First-principles data

We ran DFT-r2SCAN on La2O5Te (P21/c) and found that its conduction-band density-of-states effective mass is 2.9 m_0, its N_c at 300 K is 1.3e+20 per cm³, its splitting between the lowest and second-lowest conduction bands is 0.00 eV, its hole effective mass m_p* is 2.5 m_0, its DOS effective mass m*_DOS (holes) is 5.5 m_0 and its effective density of states in the valence band at 300 K is 3.3e+20 per cm³.
We ran r²SCAN+rVV10 on AlLa4NSb (Cmcm) and found that its NN La–N separation is 2.48 Å, its NN La–Sb separation is 3.24 Å and its NN La–Al separation is 3.27 Å.
When BiHf3Pd12 (P4/mmm) is calculated with DFT-r2SCAN, the bare plasma frequency ω_pl is 2.33 eV, the r.m.s. Fermi speed is 2.90 ×10⁵ m/s, the bulk resistivity × electron mean free path is 30.9 ×10⁻¹⁶ Ω m², the ω_p,min is 1.04 eV, the maximum plasma frequency is 2.75 eV and the ρλ along the most favorable axis is 22.2 ×10⁻¹⁶ Ω m².
We ran DFT-r2SCAN on O7Pr3Re (Cmcm) (remark: 4f levels left out) and found that its distance to the convex hull is 44 meV/atom, its density is 7.57 g/cm³, its μ_net without 4f moments is 0.00 μB per formula unit and its formation enthalpy with spin-orbit coupling is -3.021 eV/atom.
We ran DFT-r2SCAN on AgAl3La2 (Fmmm) and found that its avg. Bader vol. (La) is 24.3 Å3, its avg. Bader vol. (Ag) is 28.6 Å3 and its avg. Bader vol. (Al) is 24.5 Å3.
We ran DFT-r2SCAN on C12H14N4S2 (P-1) and found that its r2SCAN band gap without spin-orbit coupling is 2.98 eV.
When AuGe2S2 (C2/m) is calculated with r²SCAN+rVV10, the electronic DOS at the Fermi energy is 0.28 per eV per atom.
When Au2Mg4Pd3 (C2/m) is calculated with DFT-r2SCAN, the bare plasma frequency ω_pl is 6.31 eV, the r.m.s. Fermi speed is 9.49 ×10⁵ m/s, the bulk resistivity × electron mean free path is 12.1 ×10⁻¹⁶ Ω m², the ω_p,min is 5.93 eV, the maximum plasma frequency is 6.71 eV and the ρλ along the most favorable axis is 11.0 ×10⁻¹⁶ Ω m².